| crystal | space group | system | method | computed band gap [eV] |
|---|---|---|---|---|
| scandium tantalum niobium oxide (Sc₂TaNbO₈) | C2 | - | sX-LDA | 4.79 |
| Mg₂Cd₃SeTe₄ | R3m | biaxially strained by +0.8% in the (10-10) plane | hybrid DFT (HSE06) | 1.42 |